At the PBEsol level, cubic SrNiO₃ shows a density of states within about 0.4 eV of the Fermi energy of 1.027 states/eV per atom and a largest local magnetic moment (spin contribution) of 0.499 μ_B. At the r2SCAN level, NiB (No. 62) (remark: without LO-TO splitting) shows an ω_max(Γ) of 792 1/cm. According to PET-OMat-S (machine-learned potential), YZnNiGe2 (F222) has a mean atomic volume of 17 Å^3/atom. According to vdW-DF2, HgZn₃SeTe₃ (No. 160) (at a pressure of 3 GPa) has a lowest optical-branch frequency at the BZ center (negative for an imaginary mode) of 12.60 1/cm.